[DFT (r2SCAN)] WSTe in #160, sheet, 2 layers (remark: doubtful): valence band maximum below the vacuum level = 3.07 eV
[vdW-DF-cx] BiSbSeTe2, sheet: valence band maximum below the vacuum level = 5.32 eV
[PBE+D3(BJ)] MgSn5O6 in #6, sheet, 2 layers (remark: doubtful): valence band maximum below the vacuum level = 4.19 eV
[DFT (PBE)] (110) rock-salt magnesium oxide surface, 7.5 Å film: valence band maximum below the vacuum level = 4.62 eV; vs expt.: MgO (Fm-3m): ionisation energy 9.1 eV (UPS)
[DFT-LDA] Bi2Te2S in R3m, sheet, 1 layer (remark: doubtful): valence band maximum below the vacuum level = 5.42 eV
[DFT (PBEsol)] (0001) alpha-rhodium(III) oxide surface, 14.0 Å film: valence band maximum below the vacuum level = 5.00 eV
[r2SCAN+rVV10] 1T-HfS2 in P-3m1, sheet, 2 layers: valence band maximum below the vacuum level = 6.70 eV
[HSE06@PBE] InP, (110) film, about 12 Å thick, with Sb for the outermost P: valence band maximum below the vacuum level = 4.52 eV
[DFT (PBE)] (11-20) 2H-aluminum nitride surface, 4.7 Å film: valence band maximum below the vacuum level = 5.35 eV; vs expt.: AlN (P63mc): ionisation energy 9.5 eV (air-exposed epitaxial film, unchanged after sputter and anneal, synchrotron ARUPS)
[DFT-LDA] rhombohedral antimony(III) telluride, sheet, 2 layers: valence band maximum below the vacuum level = 5.07 eV
[PBE0@PBE] HfSSe in #156, sheet, 5 layers (remark: doubtful: the k-mesh, or the interpolation on it, may be too coarse): valence band maximum below the vacuum level = 6.39 eV
[hybrid DFT (HSE06)] NbOBrI in #5, sheet, 2 layers: valence band maximum below the vacuum level = 6.04 eV